Computed values

According to r²SCAN+U, a neutral manganese monovacancy in BaNd2Mn2O7 [I4/mmm] (Mn-rich) has a formation energy of the unrelaxed defect of 5.90 eV and a change in net magnetisation with 4f moments omitted of -7 μ_B.
According to r2SCAN, a chalcopyrite ZnSnP2(101) slab (terminated by a half-occupied layer of P, with Zn beneath) has a γ_avg of 0.90 J/m^2, an offset of the empty surface band minimum below the bulk CBM of 0.74 eV and a mean direction-averaged surface stress (tensile positive) of 1.6 N/m.
At the r²SCAN+rVV10 level, a RbTbS2(10-11) slab [R-3m] (terminated by a half-occupied layer of Rb, with S beneath) (remark: 4f levels left out) shows an offset of occupied surface levels above the VB edge of 0.14 eV and an azimuthally averaged tensile surface stress of 0.4 N/m.
At the r²SCAN with HSE06 band edges level, Cl on O's site in orthorhombic Y2TiO5 [Pnma] (site 4c at 0.49 0.25 0.11) (remark: further charges may be stable) shows a ZPL energy for hole capture by the 0 charge state of 4.30 eV, a Franck–Condon shift for hole capture at charge 0 of 0.94 eV, an average phonon energy for hole capture in charge state 0 of 78 meV, a Huang–Rhys factor (lower bound) for hole capture in the 0 charge state of 12.1, a classical barrier height Eb for nonradiative h⁺ capture at q = 0 of 3.01 eV and an emission peak energy for radiative hole capture in charge state 0 of 3.36 eV.
At the r²SCAN with HSE06 band edges level, Na on Pd's site in Na2PdO2 [Immm] (in the growth that favours it most) shows a formation energy (charge 0, Fermi level at VBM) of 0.45 eV and a formation energy (charge -1, Fermi level at VBM) of 1.60 eV.
At the r²SCAN+rVV10 with HSE06 band edges level, an arsenic-on-sulfur antisite defect in CdIn4As4S [R3m] (at the allowed chemical potentials that minimize its formation energy) shows a formation energy (charge 0, Fermi level at VBM) of 0.54 eV and a formation energy (charge -1, Fermi level at VBM) of 0.58 eV.
According to r²SCAN+rVV10, a GaSbS3(001) slab [Pnma] (S-terminated, with Sb beneath) has a work of cleavage of 23.1 meV Å⁻² and an azimuthally averaged tensile surface stress of -0.1 N/m.
At the HSE06 level, terbium substituting for tellurium in Ta2O3(TeO3)2 [P21/c] (4e (0.46, 0.06, 0.83)) (remark: 4f levels left out) shows a (2+/3+) CTL above the VBM of 0.98 eV and a (2+/3+) CTL below the CBM of 3.69 eV.
According to r²SCAN+rVV10, the (010) surface of Ag2CdSnS4 [Pc] (ending in AgCdS2 over SnS) has an azimuthally averaged tensile surface stress of 0.3 N/m.
According to r2SCAN, the (11-20) surface of Ba2La3Si7 [P-62m] (ending in half a plane of La over La) has an electron work function of 2.38 eV.
According to r2SCAN, a LaMgRh(001) slab [Pnma] (La-terminated, with Rh beneath) has an azimuthally averaged tensile surface stress of 1.1 N/m.
According to HSE06, the (110) surface of Mg2GaSbN4 [Pmn21] (ending in GaN over MgN, from the bulk band edges) has an E_vac − E_CBM of 3.21 eV.